formula  space group  functional  remark  energy of mixing from SrAuO2 and SrAgO2 in the C2/m structure [meV/atom]
Sr2AgAuO4  C2/m  HSE06  doubtful: it includes the strain energy of another functional's geometry  43.88